DFT results

GaAlN2 in P4/mmm, (110) surface, 8.3 Å film
functional: DFT-PBEsol
average nearest-neighbor distance: 2.042 angstrom
film thickness measured between the outermost atomic centers: 6.353 angstrom
minimum atomic pair distance r$_{min}$: 1.987 angstrom

1T-tin diselenide, As substitutional on Se, 1-in-18 replacement
functional: PBE+D3(BJ)
remark: doubtful
substitution energy: 1.46 eV